Computed values

Sr2IrH5 in I4mm; HSE06 (remark: doubtful); electron effective mass m* 0.57 m_0
Pb3Zn2STe4 in Cm; vdW-DF3-opt1 (remark: doubtful); electron effective mass m* 0.35 m_0